Calculated properties

crystal	case	method	remark	core-level In 3d binding-energy shift (relative to its element's mean in the defect-free film) [eV]
underdense amorphous InGaZnO₄ of density 5.53 g/cm³	In atom (with a share of the trapped electrons; neighbours O at 2.12, 2.13 and 2.13 Å; nearest metal Zn at 2.58 Å; 3.79 Å from the defect) at an O vacancy holding one H (charge -1; as H on metal; the missing O was bonded to 1 Ga and 2 Zn; nearest metals Zn at 1.8 Å, Zn at 2.5 Å, Ga at 2.7 Å, Zn at 3.4 Å and Ga at 3.8 Å)	HSE06 ΔSCF on r²SCAN geometries	not checked against measurements; a learned potential made the glass; metals trap two of the electrons, and in HSE06 such forms are almost never as stable as charge +1; without the cell's charged background, about 0.2 eV higher per unit of positive charge	-0.56